{"formula": "the gas-phase dissociation WF4 → WF3 + F", "xc": "r2SCAN-D4//ωB97X-D3(BJ)", "remark": "not checked against measurements; a ground state's spin is unsure", "BDE(0 K) [eV]": 5.56}
{"formula": "gas-phase dissociation MeCpH → C5H5 (SMILES [C]1=CC=CC1) + CH3", "case": "parent molecule: 1-methylcyclopentadiene", "xc": "ωB97M-V//ωB97X-D3(BJ)", "remark": "not checked against measurements", "BDE(0 K) [eV]": 4.63}
{"formula": "unimolecular decomposition of CH₂BrI(g) to CH₂I(g) and Br(g)", "xc": "ωB97M-V//ωB97X-D3(BJ)", "remark": "not checked against measurements", "BDE(0 K) [eV]": 2.69}
{"formula": "the gas-phase dissociation Me2CO → CH3C(O)CH2 + H", "case": "parent molecule: acetone", "xc": "r2SCAN-D4//ωB97X-D3(BJ)", "remark": "not checked against measurements", "BDE(0 K) [eV]": 3.86}
{"formula": "Sc–I bond in gas-phase ScI", "xc": "CCSD(T)//ωB97X-D3(BJ)", "remark": "not checked against measurements; includes a large, rough spin-orbit shift; a ground state's spin is unsure", "BDE(0 K) [eV]": 2.85}
{"formula": "loss of H₂O from Ru(CO)₃(OH₂) to give Ru(CO)₃ in the gas phase", "xc": "PBE0-D3(BJ)//ωB97X-D3(BJ)", "remark": "not checked against measurements", "BDE(0 K) [eV]": 0.93}
{"formula": "gas-phase dissociation ZrEt → Zr + C2H5", "xc": "PBE0-D3(BJ)//ωB97X-D3(BJ)", "remark": "not checked against measurements; a ground state's spin is unsure; an atom's spin-orbit lowering may be too small", "BDE(0 K) [eV]": 2.48}
{"formula": "gas-phase dissociation MoO2MeCl → MoO2Cl + CH3", "xc": "ωB97M-V//ωB97X-D3(BJ)", "remark": "not checked against measurements", "BDE(0 K) [eV]": 2.92}
{"formula": "gas-phase dissociation AlMe2(iPr) → AlMe2 + iPr", "xc": "CCSD(T)//ωB97X-D3(BJ)", "remark": "not checked against measurements", "BDE(0 K) [eV]": 3.11}
{"formula": "gas-phase dissociation CHF=CF → CHF + CF", "case": "parent molecule: 1,2-difluorovinyl radical", "xc": "CCSD(T)//ωB97X-D3(BJ)", "remark": "not checked against measurements", "BDE(0 K) [eV]": 4.35}
{"formula": "unimolecular decomposition of HO₂(g) to O₂(g) and H(g)", "case": "parent molecule: hydroperoxyl radical", "xc": "B2GP-PLYP-D3(BJ)//ωB97X-D3(BJ)", "remark": "not checked against measurements", "BDE(0 K) [eV]": 1.86}
{"formula": "unimolecular decomposition of InO(OH)(g) to In(OH)(g) and O(g)", "xc": "B2GP-PLYP-D3(BJ)//ωB97X-D3(BJ)", "remark": "not checked against measurements", "BDE(0 K) [eV]": 2.34}
{"formula": "the gas-phase dissociation GeS2 → GeS + S", "xc": "r2SCAN-D4//ωB97X-D3(BJ)", "remark": "not checked against measurements", "BDE(0 K) [eV]": 2.89}
{"formula": "the gas-phase dissociation PhOMe → C7H7O (SMILES [CH2]Oc1ccccc1) + H", "case": "parent molecule: anisole", "xc": "ωB97M-V//ωB97X-D3(BJ)", "remark": "not checked against measurements", "BDE(0 K) [eV]": 4.12}
{"formula": "gas-phase homolysis In(C3H5) → In + C3H5• (allyl)", "xc": "ωB97M-V//ωB97X-D3(BJ)", "remark": "not checked against measurements; a structure keeps a stray imaginary mode", "BDE(0 K) [eV]": 1.88}
{"formula": "gas-phase dissociation OiPr → iPr + O", "case": "parent molecule: isopropoxyl radical", "xc": "r2SCAN-D4//ωB97X-D3(BJ)", "remark": "not checked against measurements", "BDE(0 K) [eV]": 3.91}
{"formula": "unimolecular decomposition of WF₂Cl₃(g) to WFCl₃(g) and F(g)", "xc": "r2SCAN-D4//ωB97X-D3(BJ)", "remark": "not checked against measurements", "BDE(0 K) [eV]": 4.81}
{"formula": "the gas-phase dissociation BH2Br → BH2 + Br", "xc": "CCSD(T)//ωB97X-D3(BJ)", "remark": "not checked against measurements", "BDE(0 K) [eV]": 4.52}
{"formula": "unimolecular decomposition of SF₅Br(g) to SF₅(g) and Br(g)", "xc": "PBE0-D3(BJ)//ωB97X-D3(BJ)", "remark": "not checked against measurements", "BDE(0 K) [eV]": 1.80}
{"formula": "gas-phase dissociation SiH(NEt2)2 → Si(NEt2)2 + H", "xc": "r2SCAN-D4//ωB97X-D3(BJ)", "remark": "not checked against measurements", "BDE(0 K) [eV]": 2.09}
{"formula": "gas-phase dissociation MoMeF3 → MoF3 + CH3", "xc": "B2GP-PLYP-D3(BJ)//ωB97X-D3(BJ)", "remark": "not checked against measurements", "BDE(0 K) [eV]": 2.27}
{"formula": "the gas-phase dissociation MgH(iPr) → MgH + iPr", "xc": "B2GP-PLYP-D3(BJ)//ωB97X-D3(BJ)", "remark": "not checked against measurements", "BDE(0 K) [eV]": 2.12}
{"formula": "gas-phase dissociation SiEt(OMe) → SiEt + OCH3", "xc": "CCSD(T)//ωB97X-D3(BJ)", "remark": "not checked against measurements", "BDE(0 K) [eV]": 4.74}
{"formula": "unimolecular decomposition of WOCl(g) to WO(g) and Cl(g)", "xc": "ωB97M-V//ωB97X-D3(BJ)", "remark": "not checked against measurements; a ground state's spin is unsure", "BDE(0 K) [eV]": 4.42}